Computed values

Task: estimate the DFT (PBEsol) result for HIrSSe [#160] (remark: without LO-TO splitting).
Answer: top zone-centre optical mode 2097 1/cm

Q: What does DFT-LDA give for Tl2NbIO6 [#160] (remark: doubtful: it includes the strain energy of another functional's geometry)?
A: The E_form is -1.5 eV/atom.